{"formula": "Ca1 Cs2 Se2", "sg": "C2/c", "case": "neutral V_Ca, 30-atom host supercell", "xc": "PBEsol", "remark": "doubtful: the moment doesn't fit the electron count, so bands are partly filled on this k-mesh", "total spin magnetic moment of the cell [Bohr magnetons]": 1.417, "maximum spin magnetic moment on a single atom [Bohr magnetons]": 0.213}